Computed values

r2SCAN run on Hf3Co4Sb3 (P3m1) finished: formation energy = -0.47 eV/atom
r2SCAN run on Ta12As9S8 (R3m), (0001) surface finished: surface energy = 0.16 J/m2
a search for surface states (r2SCAN) run on CaScAl3O7 (P2_1/c) (remark: may differ on a face or cut of like energy) finished: computed reach of empty surface states into the gap = 0.04 eV, computed reach of filled surface states into the gap = 0.00 eV, computed part of the gap that surface states fill = 0.04 eV
r2SCAN run on Co3IrSi8 (Pm-3m) finished: density = 6.23 g/cm³, energy above competing phases = 30 meV/atom, cohesive energy = 5.31 eV/atom, states at Fermi level = 0.33 per eV per atom
r2SCAN run on LaPrSn6 (Fm-3m) finished: formation energy = -0.53 eV/atom
r2SCAN run on Al4Si3O12 (I-42d) finished: magnetic moment = 0.00 μB/atom
r2SCAN run on Fe2CoGe (F-43m), (110) surface finished: surface energy = 1.85 J/m2
G0W0 with spin-orbit coupling run on ZnBeO2 (Pca2_1) finished: computed band gap = 5.56 eV
HSE06 run on VGaAl2 (I4/mmm) finished: computed band gap = 0.00 eV
r2SCAN+rVV10 run on CuIn31P31At (Cm) finished: density = 4.86 g/cm³, energy above competing phases = 27 meV/atom
r2SCAN+rVV10 run on Cs2Mg24Te25 (I-4m2) finished: formation energy = -1.04 eV/atom
r2SCAN+U+rVV10 run on MoB2O6 (P2_1) finished: bulk modulus = 32 GPa
r2SCAN run on Ba2PtAu2 (Cmce) finished: formation energy = -0.72 eV/atom
r2SCAN run on Pt4Ga3Ge5 (P-43m), interstitial H atom (H_i) (remark: sensitive to the k-mesh) finished: binding energy of one added H atom = -1.00 eV
r2SCAN+rVV10 run on NiPtAl2(3 3 1) surface (Fm-3m), NM calculation finished: work function = 4.71 eV
r2SCAN+U run on TiV2O6 (Cm) finished: formation energy = -2.65 eV/atom
r2SCAN run on HfNb5C6(1 3 1) surface (C2/m) finished: surface energy = 1.63 J/m2
r2SCAN+rVV10 run on In4AsP3 (P-43m) finished: volume = 26.1 Å³/atom
HSE06, as a correction to r2SCAN+rVV10 run on Bi5SbO8(NO3)4(0 0 1) surface (P2) finished: ionisation energy by HSE06 = 8.50 eV, electron affinity by HSE06 at the most stable face = 5.27 eV
r2SCAN run on α-LiBO2 finished: density = 2.24 g/cm³, energy above competing phases = 16 meV/atom, cohesive energy = 5.91 eV/atom [observed: density 2.18 g/cm³]
HSE06 run on Al4CO4 (Cmc2_1) finished: computed least direct gap = 4.98 eV
r2SCAN+rVV10 run on MgAgAs-type ErNiSb(1 0 0) surface (remark: 4f levels left out) finished: semilocal electron affinity = 3.41 eV, semilocal ionisation energy = 3.79 eV
r2SCAN run on FePt2Zn (P4/mmm) finished: shear modulus = 83 GPa, Young's modulus = 220 GPa
HSEsol run on Cs16Ag7Bi8IrBr48 (I4/m) finished: density = 5.12 g/cm³
r2SCAN run on La12PuW5O36 (P-1) finished: volume = 15.7 Å³/atom
r2SCAN run on Ag2Nb3O7F3 (P2_1) finished: bulk modulus = 53 GPa
r2SCAN run on Co5Ni2 (C2/m), (112) surface (remark: on (112), next to Co and Ni) finished: energy of H2S's fragments side by side in r2SCAN = -2.84 eV
r2SCAN run on CoZnGe (P4/nmm) finished: magnetic moment = 0.00 μB/atom
r2SCAN run on Hf2Ti2N3 (C2/m) finished: formation energy = -1.77 eV/atom
r2SCAN+rVV10 run on Cs3Mg2F7 (I4/mmm) finished: shear modulus = 25 GPa, Young's modulus = 66 GPa
r2SCAN run on Ga8Al7PbAs16 (Fmm2) finished: formation energy = -0.47 eV/atom
r2SCAN run on SrHgS2 (R-3m) finished: density = 4.32 g/cm³, energy above competing phases = 67 meV/atom, cohesive energy = 3.34 eV/atom